interstitial H near the interface of SiO2 on Si(110), 0.0 Å into the Si from interface 2, bonded to 1 O at charge +1, bonded to 1 Si at charge -1 | r²SCAN (remark: one site in one model; a charge may be bound only by the small cell; its depth differs with its charge; the same calculation in HSE06 missed its lab check) | effective U for charge state 0: -0.36 eV